Computed values

Within ωB97X-D3(BJ), gaseous Ge(CH2tBu)Cl3 (name: trichloro(neopentyl)germane) is found to have a centre-to-ligand Ge–C distance of 1.934 Å, a centre-to-ligand Ge–Cl distance of 2.134 Å, a smallest ∠(C–Ge–Cl) of 108 degrees, a largest carbon–germanium–chlorine bond angle of 117 degrees and a Cl–Ge–Cl angle of 106 degrees.
Within HSE06-D3(BJ)//r²SCAN+rVV10 with a ωB97M-V cluster correction, the etch step (*Si)2SiF2 + H(g) → (*Si)SiHF2 + *Si• (H• breaking the Si-Si back bond; once the site has reacted with 1 F2) on (2×1)-reconstructed Si(100) carrying one F on every dimer atom (periodic surface cell, 1.18 nm² in area) (remark: not checked against measurements) is found to have an E(product) − E(separated reactants) of -1.25 eV.
Within r²SCAN on r²SCAN+rVV10 geometries, an F atom (in C4HF5, which has no bond to the surface; bonded to C; F-C 1.34 Å) of reacted hexafluorobutadiene (split into C4HF5 (with H from the slab, with no bond to the surface) and HF (with H from the slab, with no bond to the surface)) on TiN(111) with a complete O monolayer at the would-be N positions and 1/3 ML of H bound to O (adsorbed at an areal density of 1.08/nm²) (remark: an idealized termination; other products may be lower) is found to have a ground-state Bader charge of F of -0.65 e.
Within r²SCAN-D4//rev-vdW-DF2, the sublimation Al2(C4H11N2)2(Me)4(s) → Al2(C4H11N2)2(Me)4(g) (C4H11N2 has SMILES CC(C)(C)N[NH-]) (molecular crystal, space group Pca21, 4 formula units per primitive cell, hypothetical packing copied from the Ga analogue, an ordered model of a disordered crystal) (remark: the same calculation in rev-vdW-DF2 missed its lab check on differences between like compounds) is found to have an electronic energy change on sublimation (no vibrational terms) of 108.2 kJ/mol, a latent heat of sublimation at 298 K, estimated by subtracting 2RT from the static energy of 103.2 kJ/mol and a change in D4 dispersion energy on sublimation (static, gas minus crystal) of 72.4 kJ/mol.
wurtzite AlN with Si on 6.25% of the cation sites and compensating vacancies on 2.08% of the cation sites ((0001) film at -3% biaxial strain, one quasi-random Al44Si3N48 cell, single domain) was studied in r²SCAN+rVV10 (remark: this method missed its lab check), where its effective piezoelectric coefficient d33,f of a clamped film along the film normal equals 2.24 pm/V.
a Ga dangling bond backed by two As atoms and one O atom near the Al2O3 interface with the cation-terminated (001) face of In0.5Ga0.5As (in In0.5Ga0.5As, 0.3 Å from the lower cation-terminated In0.5Ga0.5As(001)/Al2O3 interface (no. 2)) was studied in HSE06 (remark: one site in one model; one charge is only metastable; this method failed its lab check on Si and SiC), where its +1/0 CTL relative to the In0.5Ga0.5As VBM equals 1.17 eV.
Within r²SCAN on r²SCAN+rVV10 geometries, an unsupported (111) nanosheet of 5 cation layers taken from the cubic P-43m polymorph of ZrO2 (symmetry-restricted, without adsorbates) (remark: not checked against measurements; keeps its phase only while its symmetry is held) is found to have a surface energy (mean of both faces) of 1.2 J m-2, an energy with respect to the bulk monoclinic (P21/c) phase of 439.9 meV per cation and a vacuum-level difference ΔE_vac between the two sides (absolute value) of 0.07 eV.
an adsorbed C atom on Ni/Si-terminated NiSi(111) in the presence of preadsorbed Si (13.0 atoms nm⁻²) (slab area 1.16 × 10⁻¹⁴ cm² per cell) was studied in rev-vdW-DF2 (remark: the surface itself rearranges), where its net QTAIM charge on the adsorbate equals -2.58 e, its ΔWF on adsorption equals 0.18 eV and its highest harmonic wavenumber of the adsorbate equals 757 cm-1.
Within RPBE//r²SCAN+rVV10, the reaction Sn(hfac)3* + F* + Hhfac(g) → Sn(hfac)4* + HF(g) at a top Sn atom (originally bonded to 5 O and 1 F) on surface-fluorinated rutile-type SnO2(110) with an areal F density of 9.3 nm⁻² (periodic surface cell, 1.29 nm² in area) (remark: not checked against measurements; a state may be metastable; crowded by its periodic images; sensitive to the slab's thickness; the last uptake includes an O atom's return to its site) is found to have a ligand uptake energy (negative = exothermic) of 2.51 eV.
A Ca substitutional on Al (Ca_Al) in wurtzite AlN (lowest-energy configuration for each charge state) was studied in HSE06 (remark: not checked against measurements), where its V_rel (q = +1, E_F = VBM) equals 12.5 Å^3, its relaxation volume in charge state +1 with the Fermi level at the conduction band minimum equals 19.5 Å^3, its change in formation energy per unit tensile biaxial strain in the (001) plane for charge state +1 with the Fermi level at the valence band maximum equals -168 meV/% and its ∂E_form/∂ε for [100] uniaxial loading with free lateral relaxation, tensile strain positive, charge +1, Fermi energy at the VBM equals -59 meV/%.
Within RPBE + harmonic transition-state theory on rescaled r²SCAN geometries and vibrations, diffusion of interstitial C in cubic AuAl2 (Fm-3m, no. 225) (exposed to CH4 and H2 at 1 bar each, extrapolated from infinite dilution, ignoring compound formation) (remark: not checked against measurements) is found to have a log₁₀ of the permeability Φ (atoms m⁻¹ s⁻¹) at 100 °C of -37.7, a log₁₀ of the permeability Φ (atoms m⁻¹ s⁻¹) at 400 °C of -8.1 and a log₁₀ of the permeability Φ (atoms m⁻¹ s⁻¹) at 800 °C of 5.9.
Within rev-vdW-DF2, the elementary step CH3C* + * → CH2C* + H* on Cu(111) (remark: this method missed its lab check) is found to have a transition-state energy relative to the adsorbed reactant of 1.15 eV.
Within RPBE//rev-vdW-DF2, AlCl2* → AlCl* + Cl* on Al/Rh-terminated RhAl(110) (remark: this method puts whole depositions too far uphill) is found to have a reaction energy relative to isolated adsorbed species, without coadsorbate interactions of 0.03 eV.
Within harmonic transition-state theory on rev-vdW-DF2, the reaction Hf(N(CH3)2)* → Hf* + N(CH3)2* on Si-terminated HfSi(210) (axes b < c < a) (remark: this method missed its lab check on barriers) is found to have a 200 °C forward rate constant, log10(k/s⁻¹) of -3.1, a 300 °C forward rate constant, log10(k/s⁻¹) of -0.2, a 400 °C forward rate constant, log10(k/s⁻¹) of 1.8 and a log10 of the backward rate constant in site⁻¹ s⁻¹ at 300 °C and unit coverages of 8.0.
the gas-phase reaction Al(CH3)2F → Al(CH3)F + CH3 was studied in RPBE//PBE0-D3(BJ) (remark: not checked against measurements), where its reaction enthalpy at 298 K equals 308.2 kJ/mol.
the reaction Ru(CH2CHCHCH)(CO)3* → Ru(CO)3* + CH2CHCHCH* on Ru(0001) was studied in rev-vdW-DF2 (remark: this method missed its lab check; the barrier may be far too high, as the path may not begin at the reactant's lowest pose), where its transition-state energy relative to the adsorbed reactant equals 0.56 eV.
initially bare rutile TiO2(110), after replacing 0.9 O per nm² by 2 Cl each (1.15 nm² cell) was studied in r²SCAN+rVV10 (remark: a rebuilt layer, which a real surface needn't reach; sensitive to the slab's thickness), where its number of cleaved back bonds in the supercell equals 1.
the dissociation of adsorbed Ta(HBr)(NH2)Br2 to adsorbed Ta(NH2)Br2 and HBr on N-terminated ε-TaN(10-11) was studied in optB88-vdW//rev-vdW-DF2 (remark: the same calculation in rev-vdW-DF2 missed its lab check; only an estimate, as no saddle converged; the top lies below the separated reactants or products), where its transition-state energy relative to the adsorbed reactant equals -0.06 eV.
Within PBEsol + Boltzmann transport with a constant mean free path, cubic Cu2HfIn (Fm-3m, no. 225) (r2SCAN lattice parameters and atomic positions) (remark: the same calculation in r2SCAN missed its lab check) is found to have a Hall carrier density at 295 K from the absolute value of the average Hall coefficient of 2.40 ×10²² cm⁻³ and a Hall mobility per nm of mean free path at 295 K of 2.09 cm² V⁻¹ s⁻¹.
the gas-phase dissociation Zn(OiPr)2 → Zn(OiPr) + OiPr was studied in r²SCAN-D4//ωB97X-D3(BJ) (remark: not checked against measurements), where its 0 K bond dissociation energy equals 3.48 eV.
Within r²SCAN+rVV10, single Ru atom on freestanding pristine monolayer 1T-PtS2 (at the lowest-energy site) is found to have a magnitude of z relative to the sheet midplane of 0.50 Å, a Bader effective charge of Ru, positive for electron loss of 0.74 e, an atomic moment of ruthenium by Hirshfeld analysis of 0.00 Bohr magnetons, a total spin moment M_tot of 0 Bohr magnetons, a minimum Ru–S separation of 2.19 Å and a minimum Ru–Pt separation of 2.57 Å.
A Si atom (bonded to 3 O at 1.64 to 1.65 Å and 1 Si at 2.62 Å; 1.3 Å from the defect's centre; 3.1 Å into the amorphous SiO2 from the interface) at an O vacancy (charge 0; 3.0 Å into the amorphous SiO2 from the interface) in a stack of SiO2 on the (001) surface of Si0.75Ge0.25 constrained in plane to the silicon lattice was studied in r²SCAN ΔSCF on HSE06 geometries (remark: atoms' shifts narrowly missed their lab check; one small model of the interface; the alloy is an ordered stand-in; a final state kept from drawing electrons into an empty level; the frozen core made Si's shifts 12% too large in test molecules), where its ΔE_B(Si 2p) relative to the same atom in the defect-free system equals -0.70 eV.
Within r²SCAN-D4//ωB97X-D3(BJ), the dissociation of C5F10O into CF3C(O)C(CF3)2 and F in the gas phase (parent molecule: perfluoro(3-methyl-2-butanone)) (remark: not checked against measurements) is found to have a 0 K bond dissociation energy of 4.22 eV.
(Sr, F) co-doped rutile TiO2 with 1 Sr replacing Ti and 2 F replacing O in 8 formula units (most stable arrangement identified, unstressed, Imm2 (No. 44), ideal rutile frame with a ≤ b) was studied in PBEsol (remark: not checked against measurements; undoped rutile TiO2 comes out much too soft; includes local shifts around the defects), where its polar displacement parallel to a averaged over titanium sites equals 0.017 Å, its polar displacement parallel to b averaged over titanium sites equals 0.017 Å, its average Ti polar off-centering along c equals 0.000 Å and its ionic contribution to the polarization based on formal charges equals 4.7 μC/cm2.
polar orthorhombic (Pca21) ZrO2 with Te on 12.5% of the cation sites (stress-free, one quasi-random Zr28Te4O64 cell, uniform polarization reversal with oxygen crossing the cation planes, through Pbcm) was studied in HSE06 on r²SCAN+rVV10 geometries, where its computed E_g (at the transition state) equals 4.3 eV.
Within ωB97M-V/SMD//B3LYP-D4, the aqueous cleavage of the Si-Si bond of Si(OH)3-SiH3 (a cluster model of silicon) by water (helped by ethylenediamine) (3 further explicit waters, etchant at 1 mol/L, associative path) (remark: this method missed its lab check) is found to have a gas-phase ΔE_el part of the activation Gibbs energy at 25 °C of 68.3 kJ/mol, a continuum solvation correction ΔΔG_solv to the free-energy barrier at 25 °C of -16.2 kJ/mol, a zero-point correction to the Gibbs free energy barrier at 25 °C of -6.1 kJ/mol, a thermal enthalpy contribution to the Gibbs free energy of activation at 25 °C of -4.8 kJ/mol and a −TΔ‡S (25 °C) of 10.0 kJ/mol.
The reaction Hf(NMe2)4 → Hf(NMe2)3* + NMe2* (Hf(NMe2)4 = tetrakis(dimethylamido)hafnium) at a full inhibitor layer of butyl(dimethylamino)dimethylsilane (bound by SiMe2(nBu)(NMe2) → SiC8H20N* + ½ H2; 2.0 per nm²), less one molecule per cell, on clean (110) facet of W (surface cell area 1.48 nm², p = 10 Pa) was studied in transition-state theory on optB88-vdW//r²SCAN+rVV10 (remark: not checked against measurements; from a constrained structure, not a true saddle; the product can fall back, so it assumes a further step that takes 1 s; the top may be a constrained point on the way into the layer; with estimated vibrations), where its log10 of the net rate per site in s⁻¹ at 150 °C, for this reaction in the absence of competing ones equals -0.7, its log10 of the net rate per site in s⁻¹ at 250 °C, for this reaction in the absence of competing ones equals -4.2 and its log10 of the net rate per site in s⁻¹ at 350 °C, for this reaction in the absence of competing ones equals -6.7.
the elementary step SiFI3* + * → SiI3* + F* on C54-TiSi2(111) with Si termination was studied in rev-vdW-DF2 (remark: this method missed its lab check; the path may rise further; only an estimate, as no saddle converged; further bonds break past the saddle), where its transition-state energy relative to the adsorbed reactant equals 0.29 eV and its TS energy vs. gas-phase reactant equals -0.38 eV.
The initial uptake of HfCl4 after the inhibitor 1-hexyne (100 Pa; a full layer wherever it stays) on bare W(110) against amorphous Si3N4 having 4.3 NH2 and 4.3 NH sites per nm² (precursor pressure of 10 Pa) was studied in transition-state theory on optB88-vdW//r²SCAN+rVV10 (no better than guessing on published processes) (remark: r2SCAN+rVV10 missed its lab check on sticking probabilities; first steps on ideal surfaces, not a film's selectivity; one patch of a glass that a learned potential made; the limits are for a further step that takes 1 s or no time; the slab has a lower form; this approach missed its lab check on selectivity; uptake on Si3N4 may be too high; uptake on W(110) is rough), where its lower limit of log10 r_uptake(W(110)) − log10 r_uptake(Si3N4) at 150 °C equals -36.1, its lower limit of log10 r_uptake(W(110)) − log10 r_uptake(Si3N4) at 250 °C equals -32.6, its lower limit of log10 r_uptake(W(110)) − log10 r_uptake(Si3N4) at 350 °C equals -30.2, its upper bound on log10 of the uptake-rate ratio, W(110) to Si3N4, at 150 °C equals -25.4, its upper bound on log10 of the uptake-rate ratio, W(110) to Si3N4, at 250 °C equals -21.4 and its upper bound on log10 of the uptake-rate ratio, W(110) to Si3N4, at 350 °C equals -18.8.
an isolated neutral He–Mn atom pair (most stable electronic state found, E = 0 for the dissociated atoms) was studied in scalar-relativistic r²SCAN (remark: not checked against measurements), where its E_int at R = 0.6 Å equals 73.47 eV, its E_int at R = 0.7 Å equals 45.77 eV, its E_int at R = 0.8 Å equals 29.11 eV, its E_int at R = 0.9 Å equals 18.69 eV, its E_int at R = 1 Å equals 12.21 eV and its E_int at R = 1.1 Å equals 8.239 eV.
Within LAK on r²SCAN geometries, an O atom (neighbours Ga at 1.89 Å (which has 4 O), In at 2.09 Å (6 O), Zn at 2.18 Å (3 O), In at 2.18 Å (6 O); 2.99 Å from the defect) at interstitial H (charge -1; as H on metal; nearest metals Zn at 1.5 Å, Ga at 2.5 Å, Ga at 2.7 Å, In at 2.9 Å and Ga at 3.0 Å) in InGaZnO4 (amorphous, quench rate = 3 K/ps) (remark: such values missed their lab check; a learned potential made the glass; usually not the lowest form at this charge; includes a lasting rearrangement of the glass) is found to have a NQCC C_Q for ¹⁷O of 3.50 MHz and a quadrupolar asymmetry of 0.54.
Within PBE0-D3(BJ), the gas-phase reaction GeH3(NMe2) → GeH3 + NMe2 is found to have a R(Ge-N_LG) in the reactant, LG = leaving group of 1.836 Å, a summed Wiberg-Mayer bond order to the departing ligand of 0.88, a relaxed force constant (1/compliance constant) of the scissile bond of 323 N/m, a net charge on the dissociating ligand in the undissociated reactant from Bader analysis of -0.53 e and an unrelaxed electronic dissociation energy of 300 kJ/mol.